First-principles data

formula & symmetry & theory & result \\
\hline
BaFe2(P2O7)2 & C2/c & r2SCAN+U & rms displacement u$_{rms}$ of Ba along [100] at T = 298 K 0.084 Å; rms displacement u$_{rms}$ of Ba along [010] at T = 298 K 0.105 Å; u$_{rms}$,∥c(Ba, 298 K) 0.184 Å; rms displacement u$_{rms}$ of Fe along [100] at T = 298 K 0.070 Å; rms displacement u$_{rms}$ of Fe along [010] at T = 298 K 0.072 Å; u$_{rms}$,∥c(Fe, 298 K) 0.074 Å \\
Na$_{2}$NiV$_{2}$O$_{4}$F$_{6}$·2H$_{2}$O & P2$_{1}$/c, #14 & r2SCAN+U & rms displacement u$_{rms}$ of V along [100] at T = 298 K 0.079 Å; rms displacement u$_{rms}$ of V along [010] at T = 298 K 0.083 Å; u$_{rms}$,∥c(V, 298 K) 0.093 Å; rms displacement u$_{rms}$ of O along [100] at T = 298 K 0.110 Å; rms displacement u$_{rms}$ of O along [010] at T = 298 K 0.118 Å; u$_{rms}$,∥c(O, 298 K) 0.125 Å \\
TbCuB$_{5}$O$_{10}$ & Ibam, #72 & r²SCAN & rms displacement u$_{rms}$ of Tb along [100] at T = 298 K 0.079 Å; rms displacement u$_{rms}$ of Tb along [010] at T = 298 K 0.069 Å; u$_{rms}$,∥c(Tb, 298 K) 0.054 Å; rms displacement u$_{rms}$ of Cu along [100] at T = 298 K 0.103 Å; rms displacement u$_{rms}$ of Cu along [010] at T = 298 K 0.065 Å; u$_{rms}$,∥c(Cu, 298 K) 0.061 Å \\
ZrVO4 & P2/c & r2SCAN+U & rms displacement u$_{rms}$ of Zr along [100] at T = 298 K 0.059 Å; rms displacement u$_{rms}$ of Zr along [010] at T = 298 K 0.055 Å; u$_{rms}$,∥c(Zr, 298 K) 0.055 Å; rms displacement u$_{rms}$ of V along [100] at T = 298 K 0.053 Å; rms displacement u$_{rms}$ of V along [010] at T = 298 K 0.057 Å; u$_{rms}$,∥c(V, 298 K) 0.059 Å \\
MnTaO4 & P-1 & r2SCAN+U & rms displacement u$_{rms}$ of Mn along [100] at T = 298 K 0.066 Å; rms displacement u$_{rms}$ of Mn along [010] at T = 298 K 0.060 Å; u$_{rms}$,∥c(Mn, 298 K) 0.071 Å; rms displacement u$_{rms}$ of Ta along [100] at T = 298 K 0.061 Å; rms displacement u$_{rms}$ of Ta along [010] at T = 298 K 0.056 Å; u$_{rms}$,∥c(Ta, 298 K) 0.060 Å \\
CaFe2O4-type BaDy$_{2}$O$_{4}$ & - & r²SCAN & rms displacement u$_{rms}$ of Ba along [100] at T = 298 K 0.077 Å; rms displacement u$_{rms}$ of Ba along [010] at T = 298 K 0.076 Å; u$_{rms}$,∥c(Ba, 298 K) 0.084 Å; rms displacement u$_{rms}$ of Dy along [100] at T = 298 K 0.068 Å; rms displacement u$_{rms}$ of Dy along [010] at T = 298 K 0.061 Å; u$_{rms}$,∥c(Dy, 298 K) 0.066 Å \\
monoclinic double perovskite Sr$_{2}$InNbO$_{6}$ & - & r²SCAN & rms displacement u$_{rms}$ of Nb along [100] at T = 298 K 0.057 Å; rms displacement u$_{rms}$ of Nb along [010] at T = 298 K 0.057 Å; u$_{rms}$,∥c(Nb, 298 K) 0.057 Å; rms displacement u$_{rms}$ of O along [100] at T = 298 K 0.087 Å; rms displacement u$_{rms}$ of O along [010] at T = 298 K 0.092 Å; u$_{rms}$,∥c(O, 298 K) 0.089 Å \\
lanthanum gallium nitride La$_{2}$GaN$_{3}$ & C2/c, #15 & r²SCAN & rms displacement u$_{rms}$ of La along [100] at T = 298 K 0.083 Å; rms displacement u$_{rms}$ of La along [010] at T = 298 K 0.068 Å; u$_{rms}$,∥c(La, 298 K) 0.070 Å; rms displacement u$_{rms}$ of Ga along [100] at T = 298 K 0.067 Å; rms displacement u$_{rms}$ of Ga along [010] at T = 298 K 0.063 Å; u$_{rms}$,∥c(Ga, 298 K) 0.061 Å \\
tetragonal BiAlNi₂Zr₂ & I4̄2d & r²SCAN & u$_{rms}$,∥c(Zr, 298 K) 0.065 Å; rms thermal displacement of Zr atoms normal to the c axis at 298 K 0.066 Å; u$_{rms}$,∥c(Ni, 298 K) 0.070 Å; rms thermal displacement of Ni atoms normal to the c axis at 298 K 0.069 Å; u$_{rms}$,∥c(Al, 298 K) 0.072 Å; rms thermal displacement of Al atoms normal to the c axis at 298 K 0.076 Å \\
titanium tantalum vanadium oxide TiTaVO$_{6}$ & P4$_{2}$nm, #102 & r2SCAN+U & u$_{rms}$,∥c(O, 298 K) 0.074 Å; rms thermal displacement of O atoms normal to the c axis at 298 K 0.078 Å \\
BaSrLaBiO$_{6}$ & Pc, #7 & r²SCAN & rms displacement u$_{rms}$ of O along [100] at T = 298 K 0.105 Å; rms displacement u$_{rms}$ of O along [010] at T = 298 K 0.103 Å; u$_{rms}$,∥c(O, 298 K) 0.105 Å \\
Ge2SiAs3 & C2/m & r2SCAN+rVV10 & rms displacement u$_{rms}$ of As along [100] at T = 298 K 0.117 Å; rms displacement u$_{rms}$ of As along [010] at T = 298 K 0.096 Å; u$_{rms}$,∥c(As, 298 K) 0.108 Å \\
Mn2ZrSnO6 & R3 & r2SCAN+U & u$_{rms}$,∥c(O, 298 K) 0.085 Å; rms thermal displacement of O atoms normal to the c axis at 298 K 0.076 Å \\
silver magnesium tin telluride Ag$_{2}$MgSnTe$_{4}$ & I-42m, #121 & r2SCAN+rVV10 & u$_{rms}$,∥c(Ag, 298 K) 0.206 Å; rms thermal displacement of Ag atoms normal to the c axis at 298 K 0.197 Å; u$_{rms}$,∥c(Mg, 298 K) 0.167 Å; rms thermal displacement of Mg atoms normal to the c axis at 298 K 0.151 Å; u$_{rms}$,∥c(Sn, 298 K) 0.128 Å; rms thermal displacement of Sn atoms normal to the c axis at 298 K 0.131 Å \\
Sn(SO$_{4}$)$_{2}$·2H$_{2}$O & P2$_{1}$/c, #14 & r2SCAN+rVV10 & rms displacement u$_{rms}$ of Sn along [100] at T = 298 K 0.089 Å; rms displacement u$_{rms}$ of Sn along [010] at T = 298 K 0.108 Å; u$_{rms}$,∥c(Sn, 298 K) 0.087 Å; rms displacement u$_{rms}$ of H along [100] at T = 298 K 0.154 Å; rms displacement u$_{rms}$ of H along [010] at T = 298 K 0.173 Å; u$_{rms}$,∥c(H, 298 K) 0.186 Å \\
ordered BaAgSb$_{0.5}$P$_{0.5}$ & P-6m2, #187 & r2SCAN+rVV10 & u$_{rms}$,∥c(Ba, 298 K) 0.098 Å; rms thermal displacement of Ba atoms normal to the c axis at 298 K 0.105 Å; u$_{rms}$,∥c(Ag, 298 K) 0.126 Å; rms thermal displacement of Ag atoms normal to the c axis at 298 K 0.111 Å; u$_{rms}$,∥c(Sb, 298 K) 0.129 Å; rms thermal displacement of Sb atoms normal to the c axis at 298 K 0.088 Å \\
C4H3AgN2O & P21/c & r2SCAN+rVV10 & rms displacement u$_{rms}$ of Ag along [100] at T = 298 K 0.173 Å; rms displacement u$_{rms}$ of Ag along [010] at T = 298 K 0.173 Å; u$_{rms}$,∥c(Ag, 298 K) 0.117 Å; rms displacement u$_{rms}$ of C along [100] at T = 298 K 0.134 Å; rms displacement u$_{rms}$ of C along [010] at T = 298 K 0.135 Å; u$_{rms}$,∥c(C, 298 K) 0.113 Å \\
KHC3O2 & P21/c & r²SCAN & rms displacement u$_{rms}$ of C along [100] at T = 298 K 0.161 Å; rms displacement u$_{rms}$ of C along [010] at T = 298 K 0.132 Å; u$_{rms}$,∥c(C, 298 K) 0.123 Å; rms displacement u$_{rms}$ of O along [100] at T = 298 K 0.195 Å; rms displacement u$_{rms}$ of O along [010] at T = 298 K 0.155 Å; u$_{rms}$,∥c(O, 298 K) 0.135 Å \\
Ruddlesden-Popper Ba$_{2}$ZrO$_{4}$ & - & r²SCAN & u$_{rms}$,∥c(Ba, 298 K) 0.074 Å; rms thermal displacement of Ba atoms normal to the c axis at 298 K 0.093 Å; u$_{rms}$,∥c(Zr, 298 K) 0.070 Å; rms thermal displacement of Zr atoms normal to the c axis at 298 K 0.057 Å; u$_{rms}$,∥c(O, 298 K) 0.100 Å; rms thermal displacement of O atoms normal to the c axis at 298 K 0.113 Å \\
matlockite-type calcium hydride chloride & - & r²SCAN & u$_{rms}$,∥c(Ca, 298 K) 0.119 Å; rms thermal displacement of Ca atoms normal to the c axis at 298 K 0.090 Å; u$_{rms}$,∥c(H, 298 K) 0.156 Å; rms thermal displacement of H atoms normal to the c axis at 298 K 0.148 Å; u$_{rms}$,∥c(Cl, 298 K) 0.115 Å; rms thermal displacement of Cl atoms normal to the c axis at 298 K 0.104 Å \\
BaLaSi$_{4}$N$_{7}$ & P6$_{3}$mc, #186 & r²SCAN & u$_{rms}$,∥c(N, 298 K) 0.074 Å; rms thermal displacement of N atoms normal to the c axis at 298 K 0.083 Å \\
calcium tantalum tungsten oxide Ca$_{2}$TaWO$_{6}$ & P2$_{1}$/c, #14 & r2SCAN+U & rms displacement u$_{rms}$ of W along [100] at T = 298 K 0.053 Å; rms displacement u$_{rms}$ of W along [010] at T = 298 K 0.051 Å; u$_{rms}$,∥c(W, 298 K) 0.053 Å; rms displacement u$_{rms}$ of O along [100] at T = 298 K 0.081 Å; rms displacement u$_{rms}$ of O along [010] at T = 298 K 0.081 Å; u$_{rms}$,∥c(O, 298 K) 0.084 Å \\
potassium lithium iron oxide K$_{2}$Li$_{3}$FeO$_{4}$ & P2$_{1}$/c, #14 & r2SCAN+U & rms displacement u$_{rms}$ of K along [100] at T = 298 K 0.124 Å; rms displacement u$_{rms}$ of K along [010] at T = 298 K 0.114 Å; u$_{rms}$,∥c(K, 298 K) 0.117 Å; rms displacement u$_{rms}$ of Li along [100] at T = 298 K 0.106 Å; rms displacement u$_{rms}$ of Li along [010] at T = 298 K 0.112 Å; u$_{rms}$,∥c(Li, 298 K) 0.106 Å \\
CoTi4(PO4)6 & R-3 & r2SCAN+U & u$_{rms}$,∥c(Co, 298 K) 0.069 Å; rms thermal displacement of Co atoms normal to the c axis at 298 K 0.096 Å; u$_{rms}$,∥c(Ti, 298 K) 0.067 Å; rms thermal displacement of Ti atoms normal to the c axis at 298 K 0.068 Å; u$_{rms}$,∥c(P, 298 K) 0.075 Å; rms thermal displacement of P atoms normal to the c axis at 298 K 0.064 Å \\